Calculated properties

| Compound | Symmetry | Case | Method | Result |
|---|---|---|---|---|
| orthorhombic Si₃Ge₂Sn | #44 | uniaxial [100] strain of -1.6% | GFN1-xTB (tight binding) | elastic strain energy 1.714 meV per atom; σ_uniaxial (tensile > 0) -1.429 GPa |
| monoclinic C₂SiN₄ | #9 | sheared by +0.75% between the [010] and [001] axes | PBE | elastic strain energy 0.176 meV per atom; stress in shear 0.993 GPa |
| CoNi2Ag3 | Cm | on the lattice of CoNi2Cu3 | vdW-DF-C09 | calculated band gap 0.00 eV |
| HfPtS₂Se₂ | - | two-dimensional (2D) nanosheet | HSE06 | ionization potential 5.92 eV |
| InN | - | biaxially strained by -4.5% in the (10-10) plane | AM05 | elastic strain energy 39.83 meV per atom; direction-averaged in-plane stress σip (positive for tension) -9.136 GPa |
| trigonal RuCoNiSi₆ | #156 | (0001) in-plane biaxial strain of +3%, no out-of-plane cell relaxation | PBEsol | electronic density of states near the Fermi level (within about 0.2 eV) 0.386 states/eV per atom; elastic strain energy 27.15 meV per atom; direction-averaged in-plane stress σip (positive for tension) 9.983 GPa |
| SiCO4 | C2221 | - | r2SCAN+D4 | calculated minimum direct band gap 6.963 eV |
| orthorhombic ordered Ti₃Al₀.₅In₀.₅C | #51 | biaxially strained by +3% in the (100) plane | PET-OMat-S (machine-learned potential) | volume 15.6 Å³/atom |